Calculated properties

Formula & Symmetry & Method & m*_DOS (electrons) [m₀] & Effective density of states for electrons at room temperature [cm⁻³] & gap to the next-higher conduction band in the same spin channel [eV] & Energy separation to the opposite-spin conduction band minimum [eV] & Hole effective mass [m₀] & Density of states effective mass of holes [m₀] \\
\hline
RbCuUS4 & P-1 & DFT (r2SCAN) & 7.3 & 5e+20 & 0.03 & 0.01 & 8.3 & 7.9 \\